{"formula": "H-H bond scission in adsorbed H2 to give 2 H* on Ru(10-15) precovered by 11.8 O nm⁻²", "case": "surface cell area 1.35 nm²", "xc": "RPBE//rev-vdW-DF2", "remark": "the search may have missed a lower arrangement of the layer; no saddle, and the path may rise further", "energy of the highest point on the proposed reaction path with respect to the isolated adsorbed products [eV]": 0.07, "apparent barrier along the proposed path, referenced to the gas-phase reactant [eV]": 0.27}
{"formula": "nitrogen substituting for oxygen together with added hydrogen near the amorphous HfO2/amorphous InGaZn4O7 interface", "case": "distance from interface 1 into the amorphous InGaZn4O7: 2.7 Å", "xc": "DFT-HSE06", "remark": "one site in one model; includes a wider rearrangement of the stack; the passivant doesn't stay bonded at the defect; not checked against measurements", "binding energy of H relative to a free H atom (positive if bound), Fermi level at the VBM of amorphous InGaZn4O7 [eV]": 5.43, "energy released on binding a free H atom, with the Fermi level at mid-gap of amorphous InGaZn4O7 [eV]": 4.20}
{"formula": "reaction Ti(CH3CH(CH3)O)3(NH2)* → Ti(CH3CH(CH3)OH)(CH3CH(CH3)O)2(NH)* on N/Ti-terminated TiN(100)", "xc": "RPBE//rev-vdW-DF2", "remark": "no saddle, and the path may rise further", "barrier along the proposed path, relative to the adsorbed reactant [eV]": 1.49}
{"formula": "CuAl2", "sg": "I4/mcm", "case": "randomly placed Al vacancies, 2.9 per 100 lattice sites, or 4% of the Al sites", "xc": "DFT-PBEsol", "mass density [g/cm³]": 4.45, "volumetric strain with respect to the ideal crystal with an equal number of sites (error bar of at least 0.5 percentage points) [%]": -1.0}
{"formula": "α-cristobalite SiO2(101) with an F coverage of 4.9 nm⁻²", "case": "reaction Si* + F* + C2H6(g) → Si(C2H5)* + HF(g) at a top Si atom (originally bonded to 3 O and 1 F), 1.63 nm² surface cell", "xc": "r²SCAN+rVV10", "remark": "not checked against measurements", "ΔE of ligand uptake [eV]": 1.42}
{"formula": "(001) facet of monoclinic HfO2 hydroxylated to 7.6 bridging OH sites per nm²", "case": "band of the bend of OH bonded to two Hf (mixed with the skeletal bend at OH bonded to two Hf; antisymmetric Hf-O stretch of OH bonded to two Hf; the 5th highest in wavenumber of 5 such; one mode per cell) at the reacting site after the step O-H* + HfCl4 → O-HfCl3* + HCl, cell area 1.1 nm²", "xc": "r²SCAN+rVV10", "remark": "not checked against measurements; the product may have lower forms; less sure, as it couples to atoms that were held", "integrated IR absorption intensity per cell, polarised along the surface normal [km/mol]": 3.4}
{"formula": "pre-reactive complex for the oxidative addition reaction CoCl2 + NH3 → CoH(NH2)Cl2 in the gas phase", "case": "quartet PES", "xc": "ωB97M-V//ωB97X-D3(BJ)", "remark": "not checked against measurements", "enthalpy relative to the separated reactants at 298 K [kJ/mol]": -112.8}
{"formula": "Si substituting for Cu at the coincidence interface of Al-terminated θ-CuAl2(001) with O-terminated α-quartz SiO2(0001)", "case": "1.08 nm² of interface per solute atom, surface cell ratio 3:5, relative rotation 15°, residual SiO2 strain 3.5% / -0.4%", "xc": "RPBE", "remark": "not checked against measurements; an idealized interface, with no sites tried inside the SiO2; the partner has distorted", "lowest segregation energy, referenced to a substitutional site in bulk CuAl2 (negative values favour segregation) [eV]": -0.18}
{"formula": "reactant-side complex (gas-phase ligand exchange, PtF6 + BH3 → PtHF5 + BH2F)", "case": "on the triplet surface", "xc": "PW6B95-D3(BJ)//ωB97X-D3(BJ)", "remark": "not checked against measurements; strong spin-orbit coupling is left out", "enthalpy relative to the separated reactants at 298 K [kJ/mol]": -217.8}
{"formula": "C1 Si1", "sg": "P63mc", "case": "Se_Si at a triple Shockley stacking fault (3SSF) of type (5,3) on (0001), 4H polytype, Zhdanov symbol read towards the Si-terminated face, charge state q = 0", "xc": "PBEsol on rescaled r²SCAN geometries (VASP)", "remark": "not checked against measurements; a lower structure may be missing", "segregation energy E_seg from a cubic site in the bulk to the site nearest the stacking-fault plane (negative values indicate attraction) [eV]": 0.110, "ΔE_seg (most stable site near the fault vs. bulk cubic site, < 0 if bound) [eV]": -0.030}
{"formula": "F_Ta in ε-TaN(10-11) (N termination, site depth 0.9 Å)", "case": "relaxed F position: off-site", "xc": "rev-vdW-DF2", "remark": "this method missed its lab check on pure metals; metastable, as the impurity lies over 1 eV lower away from the site", "E_sub (F from HF(g) − ½H2(g), Ta to Ta(s)) [eV]": 1.66, "segregation energy E_seg with respect to the same type of site at a depth of 3.3 Å (negative if this site is favoured) [eV]": -2.74}
{"formula": "Al1 Ni1", "sg": "Pm-3m", "case": "Ti–C complex, with Ti substituting for Al and C sitting off-center in the Ni vacancy,, CsCl prototype, 108-site cell, d_pair = 4.54 Å, d_sites = 4.75 Å, no host atom neighboring both defects, C adjacent to 1 Ni + 4 Al", "xc": "DFT-r2SCAN", "d_min(C-Ni) [Å]": 1.95, "off-center displacement of C [Å]": 1.14}
{"formula": "β-Si3N4(0001) with 6.0 OH and 6.0 NH per nm²", "case": "tricarbonyl(trimethylenemethane)ruthenium adsorbed on a full inhibitor layer of (dimethylamino)trimethylsilane (bound by SiMe3(NMe2) + H* → SiC3H9* + C2H7N; 2.0 per nm²), less one molecule per cell,, 1.50 nm² cell, gas at 10 Pa", "xc": "transition-state theory on rev-vdW-DF2//r²SCAN+rVV10", "remark": "not checked against measurements; the slab has a lower form; with estimated vibrations", "log10(θ) at adsorption-desorption equilibrium for the intact molecule, 250 °C, reactions ignored": -9.0}
{"formula": "zinc-blende SiGe", "sg": "F-43m", "case": "interstitial H, an ordered alloy, charge +1, atom: Si with 1 H at 1.56 Å and 3 Ge at 2.38 Å, 1.6 Å from the defect", "xc": "r²SCAN ΔSCF", "remark": "such values missed their lab check; one k-point can split like atoms by about 0.3 eV; the frozen core may make Si's shifts 10 to 20% too large; less sure, as charge may have moved towards the hole", "final-state relaxation contribution to the Si 2p BE shift from the perfect-lattice value [eV]": 0.00}
{"formula": "CH2C(O)CHC(CH2)O* → CH2CCHC(CH2)O* + O* on the Sc/Si-terminated ScSi(010) surface (lattice constants c < a < b)", "xc": "optB88-vdW//rev-vdW-DF2", "remark": "not checked against measurements; the program warned about an electronic state", "reaction energy E_rxn, non-interacting separate adsorbates [eV]": -0.01}
{"formula": "antiferrodistortive SrTiO3", "case": "defect pair of a vacancy on the strontium sublattice and an interstitial hydrogen atom, q = 0, S = 1/2, approximately C1 symmetry", "xc": "DFT-HSE06", "remark": "this charge is never the stable one; some of the distortion may be the host's own", "net spin magnetization summed over all H sites [electrons]": 0.00, "net spin magnetization summed over all O sites [electrons]": 1.07, "net spin magnetization summed over all Sr sites [electrons]": -0.01, "net spin magnetization summed over all Ti sites [electrons]": -0.07}
{"formula": "H-terminated GaN(0001) apart from the reaction site", "case": "reaction OH* + H* → H2O(g) (recombinative desorption) at two neighbouring top atoms (Ga-OH and Ga-H), H adatoms at 0.75 per surface atom, 1.05 nm² cell", "xc": "ωB97M-V//r²SCAN+rVV10", "remark": "not checked against measurements", "ΔE to the non-interacting products (reaction energy) [eV]": 3.07, "reaction energy ΔE before by-product desorption, products adsorbed [eV]": 1.71, "desorption energy of the gaseous product [eV]": 1.36}
{"formula": "HfO2:Ti (Pca2₁, Ti on 6.25% of cation sites)", "case": "(111) film, equibiaxial strain +1%, one SQS realization (Hf30Ti2O64), lowest unconstrained path found for polarization switching in 32 f.u.", "xc": "DFT-PBEsol", "remark": "not checked against measurements", "ferroelectric switching energy barrier [meV per formula unit]": 55.0}
{"formula": "Mo self-diffusion along the coincidence interface of Mo(110) with Ru(0001)", "case": "matched at 15:16 surface cells, rotated by 24.7°, Ru strained by 3% and 0.9%", "xc": "DFT-PBEsol", "remark": "the same calculation in r2SCAN missed its lab check; an idealized interface; metastable, as the host can rebuild around the defect; may depend on the cell's width", "activation energy in the easiest direction minus the bulk value [eV]": -1.04}
{"formula": "In-Ga-Zn oxide (amorphous, 5:1:3 metal atomic ratio)", "case": "Ga atom (with a share of the trapped electrons; neighbours O at 1.84, 1.91 and 1.92 Å; nearest metal In at 2.84 Å; 1.83 Å from the defect) at an O vacancy (charge 0; the missing O was bonded to 2 In, 1 Ga and 1 Zn; nearest metals Ga at 1.8 Å, In at 2.1 Å, In at 2.1 Å, Zn at 2.5 Å and Ga at 3.5 Å)", "xc": "LAK on r²SCAN geometries", "remark": "such values missed their lab check; a learned potential made the glass", "quadrupole interaction constant C_Q of the ⁷¹Ga nucleus [MHz]": -17.6, "asymmetry parameter η of the electric field gradient tensor": 0.59}
{"formula": "the gas-phase dissociative electron attachment e⁻ + SiH2(OH2) → SiH(OH2)⁻ (as loosely held pieces) + H", "xc": "B2GP-PLYP-D3(BJ)//ωB97X-D3(BJ)", "remark": "not checked against measurements", "Eth (thermochemical, 0 K) [eV]": 2.18}
{"formula": "amorphous Al2O3 with 7.2 OH per 100 Å² of surface", "case": "reaction O-H* + Hf(NMe2)4 → O-Hf(NMe2)3* + HNMe2 (Hf(NMe2)4 = tetrakis(dimethylamido)hafnium) at a full inhibitor layer of bis(dimethylamino)dimethylsilane (bound by SiMe2(NMe2)2 + H* → SiC4H12N* + C2H7N; 1.8 per nm²), 1.11 nm² supercell", "xc": "rev-vdW-DF2//r²SCAN+rVV10", "remark": "not checked against measurements; one patch of a glass that a learned potential made; the slab has a lower form", "energy of the adsorbed products relative to the separated reactants [eV]": -0.76, "reaction energy including product desorption, relative to the separated reactants [eV]": -0.55}
{"formula": "Rh self-diffusion along the coincidence interface of Rh(111) with Ta-terminated WC-type TaN(0001)", "case": "matched at 16:13 surface cells, rotated by 13.9°, TaN strained by 1.5% and 1.5%", "xc": "RPBE", "remark": "the same calculation in r2SCAN missed its lab check; an idealized interface", "total activation energy for diffusion along [-101] [eV]": 2.51, "total activation energy for diffusion along [1-21] [eV]": 2.51, "activation energy in the easiest direction minus the bulk value [eV]": -0.93}
{"formula": "amorphous Ga-Zn oxide (Ga:Zn = 1:2)", "case": "Zn atom (bonded to 4 O; 2.99 Å from the defect) at interstitial H (charge +1; as a hydroxyl; nearest metals Zn at 2.3 Å, Ga at 2.4 Å, Ga at 2.8 Å, Zn at 3.0 Å and Zn at 3.1 Å)", "xc": "HSE06 on r²SCAN geometries", "remark": "such values missed their lab check; a learned potential made the glass; includes a lasting rearrangement of the glass; the sign means little, as η is near 1", "nuclear quadrupole coupling constant C_Q of ⁶⁷Zn [MHz]": -28.8}